First-principles data

At the r2SCAN ΔSCF level, a H–Si defect pair (Hᵢ–Si_{Ga}) in CuAu-I ordered In₀.₅Ga₀.₅As (In and Ga in alternate (001) planes (the real alloy is mostly random), charge 0, atom: As with 1 Si at 2.38 Å, 1 Ga at 2.49 Å and 2 In at 2.65 Å, 2.4 Å from the defect) (remark: such values missed their lab check; one k-point can split like atoms by about 0.3 eV) shows an As 3d core-level shift (CLS) referenced to the ideal bulk crystal of 0.21 eV, an As 3d initial-state CLS vs. defect-free bulk of 0.19 eV and a final-state contribution to the As 3d core-level shift relative to the perfect crystal of 0.02 eV. According to CCSD(T)//ωB97X-D3(BJ), the polar dissociation of an isolated SbHCl molecule to SbH⁺ and Cl⁻ by electron impact (remark: not checked against measurements) has a thermochemical threshold at 0 K of 8.15 eV. At the RPBE level, interstitial C at the Σ11 (113)[1-10] symmetric tilt grain boundary in L12 Al3Sc (one solute atom per 1.11 nm²) (remark: not checked against measurements) shows an interstitial segregation energy from bulk Al₃Sc at the lowest-energy segregation site (negative if exothermic) of -0.37 eV. At the ωB97M-V/SMD//B3LYP-D4 with 12 explicit outer waters level, the aqueous equilibrium [Fe(NH2OH)(H2O)5]²⁺ + NH2OH ⇌ [Fe(NH2OH)2(H2O)4]²⁺ + H2O (ligand, in any protonation state: hydroxylamine) (remark: this method missed its lab check; the method's mean absolute error on like measurements is 1.8 log units) shows a base-10 logarithm of the binding constant K at 25 °C of -0.9 and a Δ_rG⦵(25 °C) of 5.2 kJ/mol. According to ωB97M-V//ωB97X-D3(BJ), gaseous tBu-dad (name: 1,4-di-tert-butyl-1,4-diazabutadiene) (remark: the ion is at best metastable) has an IP_ad of 8.34 eV. At the r2SCAN+rVV10 level, tetragonal P42/nmc HfO₂ with Zr substituting 25% of the cations (stress-free, one quasi-random Hf24Zr8O64 cell) shows a mean BEC of Zr of 5.38 e, a mean BEC of Hf of 5.30 e and a mean BEC of O of -2.66 e. According to HSE06 on r2SCAN geometries, an O atom (bonded to 2 Ga and 2 Zn; 3.05 Å from the defect) at an O vacancy holding one H (charge -1; as H on metal; the missing O was bonded to 1 Ga and 3 Zn; nearest metals Zn at 1.4 Å, Zn at 1.9 Å, Zn at 2.0 Å, Ga at 2.3 Å and Zn at 3.3 Å) in amorphous gallium-zinc oxide (1:5 Ga:Zn) (remark: such values missed their lab check; a learned potential made the glass; it may ionize in a larger cell; metals trap two of the electrons, and in HSE06 such forms are almost never as stable as charge +1) has a C_Q (e²qQ/h) of ¹⁷O of 2.93 MHz. At the rev-vdW-DF2 level, Al(Me-amd) adsorbed on Al-terminated θ-CuAl2(001) (Me-amd: N,N'-dimethylacetamidinate) shows a r(C–C) within the adsorbate of 1.53 Å. According to PBEsol (partly with r2SCAN force constants) + T-matrix and Boltzmann transport, Zn replacing Al (Zn_{Al}) in cubic AlP (charge -1, no free-carrier scattering) (remark: the same calculation in r2SCAN missed its lab check on dopants that give free carriers; the defect's scattering is probably a little low) has a k_L (300 K, defect conc. 1e17 cm⁻³) of 82.5 W/mK, a phonon heat conductivity for 1 × 10¹⁸ defects per cubic centimetre at 300 K of 81.3 W/mK, a 300 K lattice thermal conductivity at a defect density of 1E19 cm-3 of 72.9 W/mK, a κ_L at 300 K with 1 × 10²⁰ defects/cm³ of 48.2 W/mK and a lattice thermal conductivity at 300 K for a defect concentration of 1 × 10²¹ cm⁻³ of 21.3 W/mK. At the RPBE//rev-vdW-DF2 level, Mo/N-terminated β-Mo₂N(001) with adsorbed Mo(CH₃NCH₂) (remark: the same calculation in rev-vdW-DF2 missed its lab check) shows an E_f (vs. Mo(s), CH₄(g), NH₃(g), H₂(g)) of 4.03 eV. At the PBE0-D3(BJ) on r2SCAN+rVV10 geometries level, one triplet O2 molecule in OSG network (SiCOH) of composition Si₃₂C₁₆O₄₈H₃₂ whose bridging units are 25% CH₂ (at one cell's lowest site, centred 2.62 Å from the nearest atom of the undisturbed glass, closest contact O to H 2.57 Å) (remark: not checked against measurements; the glass is a bond-switching model; the search can miss sites where the gas takes an electron or reacts) shows an E_sol (vs. free gas, < 0 if bound) of -0.22 eV. At the r2SCAN ΔSCF on HSE06 geometries level, a Si atom (bonded to 1 H at 1.48 Å and 3 Si at 2.33 to 2.41 Å; 0.6 Å into the Si from the Si/SiO2 interface at the channel's upper face) in a stack of lanthanum-doped HfO₂/SiO₂ on (001) silicon (remark: atoms' shifts narrowly missed their lab check; one small model of the interface; the frozen core made Si's shifts 12% too large in test molecules) shows a Si 2p core-level shift with respect to the mean binding energy in the silicon interior of 0.02 eV. At the PBE0-D3(BJ)/SMD//B3LYP-D4 with 12 explicit outer waters level, the conversion of [Sr(H₂O)₉]²⁺ to dissolved [Sr(C₃H₂O₄)(H₂O)₆] in water with uptake of one C₃H₂O₄²⁻ and loss of 3 H₂O (ligand, in any protonation state: malonate) (remark: the same calculation in ωB97M-V/SMD missed its lab check; the method's mean absolute error on like measurements is 2.2 log units) shows a base-10 logarithm of the binding constant K at 25 °C of 3.0. At the HSE06 on r2SCAN geometries level, an O atom (bonded to 2 In and 2 Zn; 2.74 Å from the defect) at interstitial H (charge -1; as a hydroxyl; nearest metals Zn at 2.5 Å, In at 2.6 Å, In at 2.6 Å, Ga at 2.7 Å and Zn at 2.9 Å) in amorphous indium gallium zinc oxide with an atomic ratio of In:Ga:Zn = 5:1:6 (remark: such values missed their lab check; a learned potential made the glass; it may ionize in a larger cell; metals trap two of the electrons, and in HSE06 such forms are almost never as stable as charge +1) shows a C_Q (e²qQ/h) of ¹⁷O of 3.26 MHz. According to hybrid DFT (HSE06), Te replacing O (Te_{O}) in monoclinic HfO₂ (on the O site with 3 Hf neighbours at a mean 2.08 Å, net spin 1 μB at charge +3 and 0 μB at charge +2, in a metastable form at charge +3) (remark: it has rearranged away from the named sites; one charge is never the lowest (negative U); the host also self-traps holes; such energies were too low in their lab check) has a vertical photoluminescence energy for hole capture at charge +2 of 0.90 eV and a vertical optical ionization energy, hole to the valence band, initial charge state +3 of 2.87 eV. According to rev-vdW-DF2, the surface reaction cyclo[CH(O)CH₂CHCHCHCH](ads) → cyclo[CCHCH₂CH(O)CHCH](ads) + H(ads) on Ru(101̄5) (remark: this method missed its lab check) has an E_TS − E_IS, with the adsorbed reactant as initial state of 0.80 eV.